When the (11-20) WC-type molybdenum phosphide surface (8.1 Å thick film) is calculated with optB88-vdW, the density of states within about 0.2 eV of the Fermi level is 0.971 states/eV per atom. When the (10-10) dhcp aluminum surface (9.9 Å thick film) is calculated with PBE (remark: doubtful), the density of states within about 0.2 eV of the Fermi level is 0.517 states/eV per atom. We ran PBEsol on a thin (10-10)-oriented layer of zirconium nitride (ca. 8 Å thick, outermost zirconium exchanged for tantalum) and found that its density of states within about 0.2 eV of the Fermi level is 0.336 states/eV per atom. When the (001) rocksalt indium phosphide surface (16.4 Å thick film) is calculated with vdW-DF-cx, the density of states within about 0.2 eV of the Fermi level is 0.580 states/eV per atom. When the (001) monoclinic trinickel tetraselenide surface (5.3 Å thick film) is calculated with PW91, the density of states within about 0.2 eV of the Fermi level is 0.972 states/eV per atom. We ran PBEsol on the (001) fcc palladium surface (3.9 Å thick film) and found that its density of states within about 0.2 eV of the Fermi level is 2.093 states/eV per atom. We ran PBEsol on NiSi in Pmmn and found that its density of states within about 0.2 eV of the Fermi level is 0.271 states/eV per atom and its mean Fermi velocity is 5.745 10⁵ m/s. When fcc actinium is calculated with r²SCAN, the density of states within about 0.2 eV of the Fermi level is 1.882 states/eV per atom. When the (001) surface of CoAl6 in C2/m (19.0 Å film) is calculated with PBE, the density of states within about 0.2 eV of the Fermi level is 0.482 states/eV per atom. When the (110) CuMg surface in P4mm (6.6 Å thick film) is calculated with PBEsol (remark: doubtful), the density of states within about 0.2 eV of the Fermi level is 0.456 states/eV per atom. When the (010) surface of PdNiSi2 in Pmc21 (11.7 Å film) is calculated with LDA, the density of states within about 0.2 eV of the Fermi level is 0.468 states/eV per atom. We ran LDA (VWN) on niobium diselenide in P63/mmc and found that its density of states within about 0.2 eV of the Fermi level is 0.859 states/eV per atom. When Ag4Al in R-3m is calculated with PBEsol, the density of states within about 0.2 eV of the Fermi level is 0.284 states/eV per atom. When the (11-20) CSTiZr surface in R3m (8.4 Å thick film) is calculated with PBE, the density of states within about 0.2 eV of the Fermi level is 0.536 states/eV per atom. We ran r²SCAN on the (110) CNV2 surface in P4/mmm (8.3 Å thick film) and found that its density of states within about 0.2 eV of the Fermi level is 0.776 states/eV per atom. When the (001) C3NbTa2 surface in Immm (19.0 Å thick film) is calculated with LDA, the density of states within about 0.2 eV of the Fermi level is 0.393 states/eV per atom. When AlCoGaRu in P4mm is calculated with PBE, the density of states within about 0.2 eV of the Fermi level is 0.599 states/eV per atom, the mean Fermi velocity is 3.551 10⁵ m/s, the shear modulus (Hill average) is 99.38 GPa, the Young's modulus (Hill average) is 253.6 GPa, the elastic constant C11 is 287.9 GPa and the elastic constant C12 is 131.0 GPa. We ran PBEsol on the (10-10) manganese bismuth surface in P63/mmc (11.0 Å thick film) and found that its density of states within about 0.2 eV of the Fermi level is 0.567 states/eV per atom and its largest spin moment on one atom is 3.404 μB. When a (101) film of Th2Cu (about 9 Å thick, with Zn for the outermost Cu) is calculated with LDA, the density of states within about 0.2 eV of the Fermi level is 1.350 states/eV per atom. We ran LDA on the (100) As2CaCo2 surface in I4/mmm (8.0 Å thick film) and found that its density of states within about 0.2 eV of the Fermi level is 0.673 states/eV per atom and its largest spin moment on one atom is 0.000 μB. When a thin (11-20)-oriented layer of bismuth (ca. 14 Å thick, outermost bismuth exchanged for tin) is calculated with r²SCAN, the density of states within about 0.2 eV of the Fermi level is 0.436 states/eV per atom. We ran PBEsol on the (10-11) PtTe surface in R-3m (6.8 Å thick film) and found that its density of states within about 0.2 eV of the Fermi level is 0.452 states/eV per atom. When AsCoNiSb in P3m1 is calculated with PBE, the density of states within about 0.2 eV of the Fermi level is 0.630 states/eV per atom and the mean Fermi velocity is 4.595 10⁵ m/s. When tantalum digermanide in Fddd is calculated with PBEsol, the density of states within about 0.2 eV of the Fermi level is 0.398 states/eV per atom. We ran PBEsol on a thin (010)-oriented layer of IrPt (ca. 8 Å thick, outermost iridium exchanged for silver) and found that its density of states within about 0.2 eV of the Fermi level is 1.096 states/eV per atom. When the (110) Heusler-type trimanganese silicide surface (7.9 Å thick film) is calculated with PBEsol (remark: doubtful: the run may have ended in a false, metastable or unconverged electronic or spin state), the density of states within about 0.2 eV of the Fermi level is 1.119 states/eV per atom, the spin polarisation near the Fermi level is 9.96 % and the largest spin moment on one atom is 1.841 μB. When the (11-20) surface of FeCo2 in P-3m1 (4.9 Å film) is calculated with PBEsol (remark: doubtful), the density of states within about 0.2 eV of the Fermi level is 1.132 states/eV per atom and the spin polarisation near the Fermi level is -68.73 %. When the (110) PtSn4 surface in Ccce (8.5 Å thick film) is calculated with PW91, the density of states within about 0.2 eV of the Fermi level is 0.478 states/eV per atom. When osbornite (titanium nitride) is calculated with PBEsol, the density of states within about 0.2 eV of the Fermi level is 0.401 states/eV per atom and the mean Fermi velocity is 7.356 10⁵ m/s. When the (100) dimanganese arsenide surface in P4/nmm (8.9 Å thick film) is calculated with WC, the density of states within about 0.2 eV of the Fermi level is 0.745 states/eV per atom, the spin polarisation near the Fermi level is -24.63 % and the largest spin moment on one atom is 3.358 μB. When the (100) IrNiSi2 surface in Pmn21 (3.5 Å thick film) is calculated with LDA, the density of states within about 0.2 eV of the Fermi level is 0.699 states/eV per atom. When MoReSe4 in Cm is calculated with PBE+D3(BJ), the density of states within about 0.2 eV of the Fermi level is 0.412 states/eV per atom.